Computed values

CuAg3Bi2O6 (Pc) was studied in SevenNet-0 (machine-learned potential) (remark: doubtful: the cell and its end members may not have kept one structure), where its enthalpy of mixing ΔH_mix from the Pc end members Ag2BiO3 and Cu2BiO3 equals 20.86 meV/atom.